First-principles data

According to Boltzmann equation in r2SCAN, hexagonal YGaO3 (P6_3cm, No. 185) has a share of the lattice thermal conductivity that is tunnelling between modes at 300 K by the Boltzmann equation in r2SCAN of 6.85 %, a ratio of the best direction's lattice thermal conductivity to the worst's at 300 K by the Boltzmann equation in r2SCAN of 1.55, a lattice thermal conductivity in its worst direction at 300 K by the Boltzmann equation in r2SCAN of 9.58 W/(m K), a mean width of the phonons, as a share of their frequency, in r2SCAN at 300 K of 2.8 % and a mean lattice thermal conductivity at 300 K by the Boltzmann equation in r2SCAN of 11.35 W/(m K).
According to HSE, In1 Nb3 O9 (P2_1/m, No. 11) has a calculated band gap of 4.02 eV.